Computed values

Within LAK on r2SCAN geometries, an O atom (neighbours Ga at 1.81 Å (which has 4 O), Zn at 1.97 Å (5 O), In at 2.05 Å (4 O); 3.57 Å from the defect) at an O vacancy holding one H (charge 0; as H on metal; the missing O was bonded to 2 In, 1 Ga and 1 Zn; nearest metals In at 1.6 Å, Ga at 2.3 Å, Zn at 2.3 Å, In at 2.4 Å and Ga at 3.4 Å) in melt-quenched amorphous InGaZnO4 (quench rate 3 K/ps) (remark: not checked against measurements; a learned potential made the glass; it may ionize in a larger cell; this form is never the stable one in HSE06) is found to have an isotropic ¹⁷O hyperfine coupling of -51.2 MHz, a principal ¹⁷O hyperfine value (smallest in size) of -39.8 MHz, a principal ¹⁷O hyperfine value (middle in size) of -40.1 MHz and a principal ¹⁷O hyperfine value (largest in size) of -73.8 MHz.